Calculated properties

When CH3C(CH)OH(ads) → CH2C(CH)OH(ads) + H(ads) on the Ru(0001) surface is calculated with optB88-vdW//rev-vdW-DF2 (remark: the same calculation in rev-vdW-DF2 missed its lab check), the activation barrier from the adsorbed reactant is 0.76 eV.